First-principles data

When a Sb substitutional on Si (SbSi) in wurtz-kesterite CZSiS (substitution level 1/4) is calculated with DFT (r2SCAN), the substitution energy is 2.7 eV.
When a Lu substitutional on Sr (LuSr) in orthorhombic distrontium stannate (Sr2SnO4) (Cmce) (substitution level 1/8) is calculated with hybrid DFT (HSE06) (remark: doubtful: it includes the strain energy of another functional's geometry), the substitution energy is 0.6 eV.
When a Pd substitutional on Au (PdAu) (next to 8 Au and 4 Cu) in tetragonal CuAu4 (I4/mmm) (substitution level 1/20) is calculated with vdW-DF3-opt1 (remark: doubtful: it includes the strain energy of another functional's geometry), the substitution energy is -0.4 eV.
When a Sb substitutional on S (SbS) in tetragonal La2BaS4 (I-42d) (substitution level 1/16) is calculated with hybrid DFT (HSE06) (remark: doubtful: it includes the strain energy of another functional's geometry), the substitution energy is 3.5 eV.
When an Ag substitutional on Pt (AgPt) in L12 Cu3Pt (substitution level 1/8) is calculated with SG4, the substitution energy is 0.6 eV.
When a Zn substitutional on Fe (ZnFe) in tetragonal FeZr3 (P4/mmm) (substitution level 1/8) is calculated with DFT-LDA (remark: doubtful: it includes the strain energy of another functional's geometry), the substitution energy is -0.3 eV.
We ran DFT (PBEsol) on a Hg substitutional on Ga (HgGa) in tetragonal Ga2Pd9Ta (P4/mmm) (substitution level 1/8) and found that its substitution energy is 1.4 eV.
We ran hybrid DFT (HSE06) on Zn-site B in cubic ZnO2 (1 of 8 replaced) and found that its substitution energy is 0.6 eV.